Calculations on Ge4SSe7 (C2) with SevenNet-l3i5 (machine-learned potential) yield a formation enthalpy of -0.27 eV atom⁻¹.
With DFT (PBE), we obtain for Hf5NbN6 (C2/m) a formation enthalpy of -1.65 eV atom⁻¹.